Calculated properties

| crystal | symmetry | case | method | remark | result |
|---|---|---|---|---|---|
| palladium silicide (Pd2Si) | P-62m | F bound to the Pd vacancy, energetically preferred Pd site, 1 Si in the coordination shell of F | r²SCAN+rVV10 on rescaled r²SCAN geometries | not checked against measurements | interstitial F–vacancy binding energy without zero-point correction (positive = attractive) 0.97 eV; zero-point-corrected vacancy binding energy E_bind of interstitial F (ZPE from r2SCAN, positive when binding is favorable) 0.97 eV |
| OsAl | Pm-3m | F bound to the Os vacancy, F adjacent to 2 Al | RPBE on rescaled r²SCAN geometries | not checked against measurements | interstitial F–vacancy binding energy without zero-point correction (positive = attractive) 3.16 eV; zero-point-corrected vacancy binding energy E_bind of interstitial F (ZPE from r2SCAN, positive when binding is favorable) 3.18 eV |
| titanium nitride (TiN) | Fm-3m | F bound to the N vacancy, fluorine with 6 Ti and 12 N in its coordination shell | r²SCAN | not checked against measurements | interstitial F–vacancy binding energy without zero-point correction (positive = attractive) 5.67 eV; ZPE-corrected binding energy of interstitial fluorine to the vacancy (positive for attraction) 5.73 eV |
| rhodium aluminide (RhAl) | Pm-3m | F bound to the Al vacancy, fluorine with 8 Rh and 6 Al in its coordination shell | r²SCAN | not checked against measurements | interstitial F–vacancy binding energy without zero-point correction (positive = attractive) 1.49 eV; ZPE-corrected binding energy of interstitial fluorine to the vacancy (positive for attraction) 1.53 eV |
| nickel (Ni) | Fm-3m | F–vacancy complex, ferromagnetic, F with 9 Ni neighbors | RPBE | not checked against measurements | interstitial F–vacancy binding energy without zero-point correction (positive = attractive) 2.42 eV; ZPE-corrected binding energy of interstitial fluorine to the vacancy (positive for attraction) 2.47 eV |
| TiAlN2 | I41/amd | F bound to the Ti vacancy, F next to 2 Ti and 5 N and 1 Al, one Al atom moved from its own site to a site of Ti | RPBE on rescaled r²SCAN geometries | not checked against measurements; the lone vacancy reconstructs, with one Al atom moved from its own site to a site of Ti | interstitial F–vacancy binding energy without zero-point correction (positive = attractive) 1.09 eV; zero-point-corrected vacancy binding energy E_bind of interstitial F (ZPE from r2SCAN, positive when binding is favorable) 1.08 eV |
| cobalt aluminide (CoAl) | Pm-3m | F bound to the Al vacancy, 4 Al and 1 Co neighbouring F, after migration of one Co from its own sublattice to that of Al | r²SCAN+rVV10 on rescaled r²SCAN geometries | not checked against measurements; run without spin, though r2SCAN would give the crystal moments; run without spin, though it lies lower with spin | interstitial F–vacancy binding energy without zero-point correction (positive = attractive) 2.65 eV; zero-point-corrected vacancy binding energy E_bind of interstitial F (ZPE from r2SCAN, positive when binding is favorable) 2.69 eV |
| ScAl | Pm-3m | F bound to the Al vacancy, fluorine with 1 Al and 4 Sc in its coordination shell | r²SCAN+rVV10 on rescaled r²SCAN geometries | not checked against measurements | interstitial F–vacancy binding energy without zero-point correction (positive = attractive) 1.38 eV; zero-point-corrected vacancy binding energy E_bind of interstitial F (ZPE from r2SCAN, positive when binding is favorable) 1.37 eV |
| W | Pm-3n | F trapped at a vacancy, the lowest of the inequivalent W sites, F next to 3 W | RPBE on rescaled r²SCAN geometries | not checked against measurements | interstitial F–vacancy binding energy without zero-point correction (positive = attractive) 3.35 eV; zero-point-corrected vacancy binding energy E_bind of interstitial F (ZPE from r2SCAN, positive when binding is favorable) 3.36 eV |
| platinum dialuminide (PtAl2) | Fm-3m | F bound to the Al vacancy, F coordinated by 2 Al, one Pt displaced from its lattice site onto the Al sublattice | PBEsol on rescaled r²SCAN geometries | not checked against measurements; a lower, broken-up form of the interstitial isn't counted | interstitial F–vacancy binding energy without zero-point correction (positive = attractive) 1.16 eV; zero-point-corrected vacancy binding energy E_bind of interstitial F (ZPE from r2SCAN, positive when binding is favorable) 1.17 eV |
| AuAl2 | Fm-3m | F trapped at a vacancy of Al, F next to 1 Al | PBEsol on rescaled r²SCAN geometries | not checked against measurements | interstitial F–vacancy binding energy without zero-point correction (positive = attractive) 0.89 eV |
| titanium aluminide (TiAl) | P4/mmm | F bound to the Ti vacancy, F coordinated by 4 Ti, one Al displaced from its lattice site onto the Ti sublattice | RPBE on rescaled r²SCAN geometries | not checked against measurements; run without spin, though r2SCAN would give the crystal moments | interstitial F–vacancy binding energy without zero-point correction (positive = attractive) 1.09 eV; zero-point-corrected vacancy binding energy E_bind of interstitial F (ZPE from r2SCAN, positive when binding is favorable) 1.10 eV |
| ruthenium (Ru) | P63/mmc | F–vacancy complex, F adjacent to 3 Ru | r²SCAN+rVV10 on rescaled r²SCAN geometries | not checked against measurements | interstitial F–vacancy binding energy without zero-point correction (positive = attractive) 4.39 eV; zero-point-corrected vacancy binding energy E_bind of interstitial F (ZPE from r2SCAN, positive when binding is favorable) 4.44 eV |